| formula | symmetry | case | functional | distance from W to its nearest atom (at the core, charge 0) [Å] | Löwdin charge of W (at the core, charge 0) [e] | distance of its best site from the core's centre (charge 0) [Å] | excess Voronoi volume of its best site in the clean core (charge 0) [%] |
|---|---|---|---|---|---|---|---|
| Si | Fd-3m | interstitial W at the perfect 60° dislocation, Burgers vector 1/2⟨110⟩, line along ⟨110⟩, glide plane (111), core structure: glide set, with a 5/7 ring and its core atoms paired along the line, one defect per 15.4 Å of line | r2SCAN meta-GGA | 2.40 | 0.18 | 5.0 | 2.0 |